DFT results

Compound; Case; Theory; Result
gaseous SeO2Br; name: bromodioxoselenium; ωB97X-D3(BJ); "Se(center)–O(ligand) distance 1.606 Å; distance between Se and Br 2.349 Å; θ_Br-Se-O 107 deg; bond angle ∠(O–Se–O) 118 deg"
gaseous Se(OtBu)2; -; PBE0-D3(BJ); "d_Se-O (central atom-ligand bond) 1.778 Å; intrinsic atomic orbital partial charge on the central selenium 0.65 e; central-atom Se charge from Bader charge analysis 0.96 e"
gaseous SeOCl; name: chlorooxoselenium; ωB97X-D3(BJ); "distance between Se and O 1.616 Å; distance between Se and Cl 2.169 Å; θ_Cl-Se-O 106 deg"
gaseous SeO2Cl2⁻; doublet, anion of: dichlorodioxoselenium; ωB97X-D3(BJ); "Se(center)–O(ligand) distance 1.607 Å; Se(center)–Cl(ligand) distance 2.427 Å; bond angle ∠(Cl–Se–Cl) 124 deg; θ_Cl-Se-O 105 deg; bond angle ∠(O–Se–O) 114 deg"